{"compound": "hexagonal lanthanum sesquioxide", "system": "Y replacing La paired with Y replacing La, ground-state structure at each charge state q", "method": "r²SCAN", "remark": "not checked against measurements", "relaxation volume (charge 0) [Å³]": -14.2, "slope of the formation energy with tensile biaxial strain in the (001) plane (charge 0) [meV/%]": 142, "slope of the formation energy with tensile strain under uniaxial stress along [100] (charge 0, minimum over orientations) [meV/%]": 27, "slope of the formation energy with tensile strain under uniaxial stress along [100] (charge 0, maximum over orientations) [meV/%]": 28}